Computed values

Formula	System	Method	Remark	Result
the reaction CFO* → CF* + O* on Rh(100)	-	RPBE//rev-vdW-DF2	not checked against measurements	ΔrE for separately adsorbed species 0.02 eV
the reaction CH3C(O)2CHC(CH2)O* → CH3C(O)2CHC(CH)O* + H* on Ir(100)	-	rev-vdW-DF2	not checked against measurements	ΔrE for separately adsorbed species -0.01 eV
SiH3CH3* → SiH2CH3* + H* on Si-terminated RhSi(011) (MnP type, b < a < c) with 20.2 Rh nm⁻² preadsorbed	periodic surface cell of 1.58 square nanometres	optB88-vdW//rev-vdW-DF2	not checked against measurements; it may split as it lands	ΔrE for separately adsorbed species -1.96 eV
a-La2Si2O7	reaction La-O + HBr → La-Br + H-O of one molecule with one La-O bond, for cleavage of one typical La–O bond of length 2.52 Å, La center bound to 8 O, departing O bound to 1 Si and 3 La, angles at O of 96°, 113° and 125° to the bond	rev-vdW-DF2 on r2SCAN+rVV10 geometries	the same calculation in r2SCAN+rVV10 missed its lab check on reaction energies; a learned potential made the glass; other bonds change too; the search is unsure in glasses with a metal; the molecule falls apart with no barrier; the attacked bond doesn't fully break	E(product) − E(empty glass) − E(free molecule) 0.82 eV
amorphous GeO2	reaction Ge-O + NH3 → Ge-NH2 + H-O of one molecule with one Ge-O bond, at one 1.77 Å bond picked as typical, with the attacked Ge bonded to 4 O, and the leaving O to 2 Ge at an angle of 113° to the bond	r2SCAN on r2SCAN+rVV10 geometries	the same calculation in r2SCAN+rVV10 missed its lab check on reaction energies; a learned potential made the glass; other bonds change too; the attacked bond doesn't fully break	E(product) − E(empty glass) − E(free molecule) 0.53 eV
bare hex-La2O3(0001)	etch step HF(g) → F (on 1 La) + H (on 1 O) (HF splitting its H-F bond, starting over La and O), lateral cell size: 1.20 nm²	r2SCAN+rVV10	not checked against measurements	product energy relative to the separated reactants -1.43 eV
a-GeSe2	reaction Ge-Se + HBr → Ge-Br + H-Se of one molecule with one Ge-Se bond, a single typical 2.65 Å bond between the attacked Ge (bound to 3 Se) and the leaving Se (bound to 3 Ge, angles to the bond 97° and 105°)	rev-vdW-DF2 on r2SCAN+rVV10 geometries	the same calculation in r2SCAN+rVV10 missed its lab check on reaction energies; a learned potential made the glass; the attacked bond doesn't fully break	E(product) − E(empty glass) − E(free molecule) 0.44 eV
dimerized Si(100)-(2×1) with one terminal Si-I bond per dimer atom	etch step (*Si)2(*SiI)SiI + F2(g) → (*Si)2SiIF + *SiIF (F2 breaking the Si-Si dimer bond), lateral cell size: 1.18 nm²	r2SCAN+rVV10	not checked against measurements; includes the strain of a crowded layer	reaction energy E_rxn of product formation at the best site located, referenced to infinitely separated reactants -7.01 eV